r2SCAN gives an Al interstitial in 3C-silicon carbide an aluminum Bader net charge at a total defect charge of +3 of 2.48 e and an aluminum Bader net charge at a total defect charge of +2 of 2.47 e. r²SCAN+rVV10 predicts that a top Al atom (originally bonded to 3 O and 3 F) carrying 1 Br (the surface has 1 F fewer) on F-terminated α-Al₂O₃(0001) (15.3 F/nm²) (in-plane supercell area: 1.37 nm2) has a Bader charge on Al of 2.58 e, an outward displacement Δz of the aluminum atom of 0.06 Å, a smallest bond length linking the aluminum atom to the surface of 1.76 Å and a no. of Al-surface bonds left of 5. r2SCAN gives Zr-site Al in HZO (space group P2₁, No. 4) (atomically ordered alloy) an aluminum Bader net charge at a total defect charge of +1 of 2.60 e and an aluminum Bader net charge at a total defect charge of -1 of 2.59 e. r²SCAN+rVV10 gives a top Al atom (originally bonded to 5 F) carrying 3 Cl (the surface has 3 F fewer) on fivefold-coordinated site on the α-AlF₃ (01-12) surface (in-plane supercell area: 1.92 nm2) (remark: a state may be metastable) a Bader charge on Al of 2.55 e, a total Bader charge on the ligands of -2.41 e, an outward displacement Δz of the aluminum atom of 2.41 Å, a smallest bond length linking the aluminum atom to the surface of 1.76 Å and a no. of Al-surface bonds left of 2. r²SCAN+rVV10 gives the reaction Al (adatom) + In (top layer) → Al (top layer) + In (adatom) (incorporation of an adatom) on clean InP(110) surface (computational cell spanning 1.47 nm^2) (remark: charges from the smooth valence density) a Bader charge of the Al atom (as an adatom) of 1.24 e and a Bader charge of the Al atom (in the top layer) of 1.99 e. r²SCAN+rVV10 gives a top Al atom (originally bonded to 4 F and 2 O) carrying 3 HCOO (the surface has 3 F fewer) on a-AlOF (1.39 nm² supercell with the surface rebuilt) (remark: a state may be metastable; one site of one small amorphous model) a Bader charge on Al of 2.62 e, a total Bader charge on the ligands of -2.63 e, an outward displacement Δz of the aluminum atom of -0.02 Å, a smallest bond length linking the aluminum atom to the surface of 1.82 Å and a no. of Al-surface bonds left of 3. r²SCAN+rVV10 gives As-site Al in monoclinic arsenic telluride (at the 4i position with 6 Te nearest neighbours at 2.88 Å on average) an aluminum Bader net charge at a total defect charge of 0 of 1.97 e. PBEsol predicts that Al on Ta's site in a stack of monoclinic HfO2(001) between TaC(001) electrodes (in the electrode's outer plane at interface 1, at a site bonded to 5 C + 1 O, 7.5×10¹³ per cm²) (remark: one site in one model; includes another atom's leaving its site) has a net Bader charge of the Al atom of 2.27 e. HSE06 predicts that Al_Ti in a stack of (001)-oriented m-HfO₂ between (001)-oriented Ti₃AlC electrodes (first atomic layer on the electrode side of interface 1, site bound to 4 Al, 1 C and 1 O, 7.5×10¹³ defects/cm²) (remark: one site in one model; run without spin; unstable Bader basins) has a net Bader charge of the Al atom of 1.53 e. r2SCAN gives B-site Al in zinc-blende boron nitride an aluminum Bader net charge at a total defect charge of 0 of 2.51 e. HSE06 gives Al on Ru's site in a stack of amorphous HfO2 between Ru(0001) electrodes (outermost electrode layer at interface 1, site coordinated by 1 Hf + 9 Ru, 10.5×10¹³ cm⁻²) (remark: one site in one model; run without spin) a net Bader charge of the Al atom of 1.43 e. PBEsol gives Al on Ti's site in a stack of monoclinic ZrO₂(010) between TiN(001) electrodes with 5.5 more O per nm² (d = 1.0 Å from the electrode's outermost plane, interface 1, 5 N + 1 O coordination, 9.2×10¹³ cm^-2) (remark: one site in one model; the defect moves or rebonds away from this site) a net Bader charge of the Al atom of 2.47 e. r²SCAN+rVV10 predicts that interstitial Al in alpha-GeSe (space group Pnma) has an aluminum Bader net charge at a total defect charge of +3 of 2.24 e and an aluminum Bader net charge at a total defect charge of +1 of 2.04 e. r2SCAN gives interstitial Al in zinc-blende ZnSe (space group F-43m) (remark: the guest may have taken a host atom's site; this charge state isn't settled) an aluminum Bader net charge at a total defect charge of +1 of 2.15 e. PBEsol predicts that Al occupying one Ru lattice site in an a-SiO₂ stack with Ru(0001) top and bottom electrodes and excess O at an areal density of 1.1 nm⁻² (outermost electrode layer at interface 1, site coordinated by 1 O + 9 Ru, 10.5×10¹³ cm⁻²) (remark: one site in one model) has a net Bader charge of the Al atom of 1.75 e. HSE06 predicts that the Ti site occupied by Al in a stack of amorphous HfO₂ between two TiN(001) contacts (outermost electrode layer at interface 1, site coordinated by 5 N + 1 O, 8.6×10¹³ cm⁻²) (remark: one site in one model) has a net Bader charge of the Al atom of 2.54 e. r²SCAN+rVV10 gives an Al interstitial in rhombohedral bismuth telluride an aluminum Bader net charge at a total defect charge of +3 of 2.02 e and an aluminum Bader net charge at a total defect charge of +1 of 1.76 e. LAK predicts that Al occupying one Mo lattice site in an a-Al₂O₃ stack with Mo(110) top and bottom electrodes and excess O at an areal density of 6.2 nm⁻² (d = 1.0 Å from the electrode's outermost plane, interface 1, 6 Mo + 3 O coordination, 8.9×10¹³ cm^-2) (remark: one site in one model) has a net Bader charge of the Al atom of 1.88 e. r2SCAN gives interstitial Al in β-Ga2O3 (space group C2/m) an aluminum Bader net charge at a total defect charge of +3 of 2.60 e. r2SCAN predicts that an Al interstitial in ferroelectric lithium tantalate (space group R3c, No. 161) (remark: the guest may have taken a host atom's site) has an aluminum Bader net charge at a total defect charge of +3 of 2.60 e. r²SCAN+rVV10 gives the reaction Al (adatom) + Ga (top layer) → Al (top layer) + Ga (adatom) (incorporation of an adatom) on clean GaAs(110) surface (1.35 nm² simulation cell) (remark: includes a rearrangement of the surface) a Bader charge of the Al atom (as an adatom) of 0.80 e and a Bader charge of the Al atom (in the top layer) of 1.75 e. PBEsol gives Al occupying one Mo lattice site in an a-SiO₂ stack with Mo(110) top and bottom electrodes and excess O at an areal density of 1.8 nm⁻² (outermost electrode layer at interface 1, site coordinated by 6 Mo + 2 O, 8.9×10¹³ cm⁻²) (remark: one site in one model) a net Bader charge of the Al atom of 1.34 e. r²SCAN+rVV10 predicts that a top Al atom (originally bonded to 3 N and 3 F) carrying 2 Cl (the surface has 2 F fewer) on AlN(0001), with three F for every four top Al atoms (1.33 nm² cell) (remark: the polar slab has an unscreened field) has a Bader charge on Al of 2.49 e, a total Bader charge on the ligands of -1.66 e, an outward displacement Δz of the aluminum atom of -0.19 Å, a smallest bond length linking the aluminum atom to the surface of 1.86 Å and a no. of Al-surface bonds left of 3. HSE06 gives the Ti site occupied by Al in a stack of amorphous Al₂O₃ between two TiN(001) contacts (outermost electrode layer at interface 1, site coordinated by 5 N + 1 O, 8.6×10¹³ cm⁻²) (remark: one site in one model) a net Bader charge of the Al atom of 2.53 e. HSE06 predicts that Al substituting for Ti in an orthorhombic Hf₀.₅Zr₀.₅O₂ capacitor with TiN(111) electrodes and 5.6 additional O atoms per nm² (outermost electrode layer at interface 1, site coordinated by 3 N + 3 O, 6.3×10¹³ cm⁻²) (remark: one site in one model; run without spin) has a net Bader charge of the Al atom of 2.55 e. LAK predicts that Al on Mo's site in a stack of monoclinic HfO2(010) between Mo(110) electrodes (outermost electrode layer at interface 1, site coordinated by 10 Mo + 1 O, 9.4×10¹³ cm⁻²) (remark: one site in one model) has a net Bader charge of the Al atom of 1.01 e. r2SCAN predicts that interstitial Al in cubic Y2O3 (space group Ia-3) has an aluminum Bader net charge at a total defect charge of +3 of 2.54 e. LAK predicts that Al on W's site in a stack of monoclinic HfO2(010) between W(110) electrodes (outermost electrode layer at interface 1, site coordinated by 2 O + 8 W, 9.4×10¹³ cm⁻²) (remark: one site in one model; includes another atom's leaving its site) has a net Bader charge of the Al atom of 1.58 e. r²SCAN+rVV10 predicts that a neutral Al atom on Ga's site in H/GaN(000-1) (H-covered to 0.75 monolayer, 1.05 nm² periodic surface cell) has a Bader charge of the Al atom (in the second atomic layer) of 2.50 e, a Bader charge of the Al atom (in the fourth atomic layer) of 2.50 e and a Bader charge of the Al atom (in the sixth atomic layer) of 2.50 e. r2SCAN predicts that interstitial Al in FeSi-type RuSi (space group P213) (remark: may be far off, from a poor partition) has an aluminum Bader net charge at a total defect charge of +3 of 2.21 e and an aluminum Bader net charge at a total defect charge of +2 of 2.21 e. r2SCAN gives Al on a lattice site in silicon (remark: may be far off, from a poor partition) an aluminum Bader net charge at a total defect charge of 0 of 1.96 e and an aluminum Bader net charge at a total defect charge of -1 of 2.00 e. r2SCAN predicts that an Al interstitial in zinc orthostannate (space group P4₁22, No. 91) (remark: the guest may have taken a host atom's site) has an aluminum Bader net charge at a total defect charge of +3 of 2.59 e.